DFT results

compound, symmetry, functional, volume [Å³ per atom]
Sc7N, #36, r2SCAN meta-GGA, 21.7
TiGeNbTe4, #6, r2SCAN+rVV10, 26.0
Mn7Ni2Mg11Ge10O40, #166, r2SCANh, 10.3
Ga2Ti2N, #8, r2SCAN meta-GGA, 13.5
Ru2MnSe5, #12, r2SCAN+rVV10, 20.0
GaLi5S4, #152, r2SCANh, 16.8
Mo2ZnO5, #8, r2SCAN meta-GGA, 11.3
CuSnP, Pnma, r2SCAN+rVV10, 19.1